Computed values

orthorhombic Y3Ir2Ge6 (Immm, orthorhombic); DFT (r2SCAN); minimum optical phonon frequency at q = 0: 19 cm⁻¹; frequency of the highest optical mode at q = 0 neglecting LO–TO splitting: 277 cm⁻¹
LiInHfZrS6 (C2/c); r2SCAN+rVV10; minimum optical phonon frequency at q = 0: 37 cm⁻¹; maximum phonon frequency ω_max at Γ (with NAC): 410 cm⁻¹